First-principles data

Crystal; Symmetry; Case; Functional; Remark; Result
C5Me5H adsorbed on α-cristobalite SiO2(101) with 4.9 single silanols per nm²; -; intact molecule, surface coverage 0.61 nm^-2; r2SCAN+rVV10; this method missed its lab check; ΔE_ads (negative means binding) -0.86 eV
InGaZnO4 with an amorphous structure; -; "In atom (bonded to 5 O; 3.40 Å from the defect) at interstitial H (charge -1; as H on metal; nearest metals Zn at 1.8 Å, In at 2.0 Å, Ga at 2.8 Å, Ga at 3.1 Å and In at 3.2 Å)"; HSE06 on r2SCAN geometries; "such values missed their lab check, which had only other elements; a learned potential made the glass; usually not the lowest form at this charge"; ¹¹⁵In NQCC (C_Q) 210 MHz
clean (100) surface of TiN; -; "bis(ethylcyclopentadienyl)ruthenium adsorbed on a full inhibitor layer of thiophene (bound by thiophene → C4H3S* + ½ H2; 3.9 per nm²), 1.78 nm² supercell, gas pressure 10 Pa"; transition-state theory on rev-vdW-DF2//r2SCAN+rVV10; "not checked against measurements; with estimated vibrations"; log10 θ_eq of the intact molecule at 250 °C, neglecting reactions -7.5
monoclinic InPt2Ca2; C2/c; r2SCAN-relaxed structure, b < c < a; PBEsol + Boltzmann transport with a constant mean free path; not checked against measurements; "orbital contribution to the transverse MR ratio (3-axis avg., B·λ = 100 T·nm) 3.0 %; orbital contribution to the transverse MR ratio (3-axis avg., B·λ = 1000 T·nm) 57 %; longitudinal orbital magnetoresistance Δρ/ρ at Bℓ = 100 T nm, averaged over three axes 1.4 %; longitudinal orbital magnetoresistance Δρ/ρ at Bℓ = 1000 T nm, averaged over three axes 29 %"
Ge-doped polar orthorhombic Hf0.5Zr0.5O2 (Pca2₁) with Ge on 18.8% of cation sites; -; stress-free, one Hf13Zr13Ge6O64 SQS, most favourable unconstrained ferroelectric reversal path identified in a cell of 32 f.u.; HSE06 on r2SCAN+rVV10 geometries; "not checked against measurements; the polar phase is strongly distorted"; barrier height for polarization switching 127.1 meV per formula unit
Hf0.5Zr0.5O2:Sc (Pca2₁, 6.25% cation-site substitution, 1.56% of O sites vacant for charge balance); -; ε = +3% (biaxial), (001) film, Hf15Zr15Sc2O63 SQS supercell, uniform P reversal, spacer and polar layers trading places; r2SCAN+rVV10; not checked against measurements; "reaction energy of polarization switching, E_final − E_initial, without dopant rearrangement 1.9 meV per formula unit; c-axis spontaneous polarization, half the polarization change on switching 37.8 μC/cm²"
Al(iPr-amd)I adsorbed on Al/Co-terminated CoAl(110); -; iPr-amd: N,N'-diisopropylacetamidinate; RPBE//rev-vdW-DF2; "the same calculation in rev-vdW-DF2 missed its lab check; a bond is so stretched that an adsorbate may be little more than its pieces; some starts fell apart, so it may be short-lived"; E_form (ref. Al(s), CH4(g), NH3(g), HI(g), H2(g)) 4.87 eV
Pt(111) + 3.7 Cl nm⁻² (terrace); -; etch step *PtCl3 + *Cl → PtCl4(g) (the Pt is an adatom, and takes Cl from the terrace), surface area of 1.07 nm² per cell; transition-state theory on rev-vdW-DF2//r2SCAN+rVV10; "not checked against measurements; a higher saddle may lie on the way; its electronic state is in doubt; the products lie above the transition state"; "log10[k(25 °C)/s⁻¹] for crossing the barrier 5.5; log10[k(250 °C)/s⁻¹] for crossing the barrier 8.6; log10[k(600 °C)/s⁻¹] for crossing the barrier 10.2"
reaction Al(N(CH3)2)3* → Al(N(CH3)2)2* + N(CH3)2* on Al-terminated θ-CuAl2(001); -; -; optB88-vdW//rev-vdW-DF2; the same calculation in rev-vdW-DF2 missed its lab check; "forward activation barrier from the adsorbed reactant 0.84 eV; apparent activation barrier, referenced to the gas-phase reactant -1.95 eV"
a-Al2O3 surface, no adsorbates; -; reaction Al* + Hacac(g) → Al(acac)* + H* (on O) at a top Al atom (originally bonded to 3 O), surface area of 1.11 nm² per cell; r2SCAN+rVV10; "not checked against measurements; one patch of a glass that a learned potential made"; ΔE_rxn for the ligand-uptake step -3.17 eV
reaction NH* + O* → OH* + N* on Si-terminated MnP-type RhSi(011) (axes b < a < c); -; -; harmonic transition-state theory on rev-vdW-DF2; this method missed its lab check on barriers; 300 °C reverse rate constant per site at unit coverages, log10(k/s⁻¹) 8.3
the gas-phase dissociative electron attachment e⁻ + MoMe(CO) → MoMe⁻ + CO; -; -; CCSD(T)//ωB97X-D3(BJ); not checked against measurements; thermochemical reaction threshold ΔE(0 K) 0.29 eV